{"compound": "LiCdI3", "space_group": "C2/m, No. 12", "method": "PET-MAD-S 1.6+D3(BJ) (machine-learned potential)", "formation energy [eV/atom]": -1.17}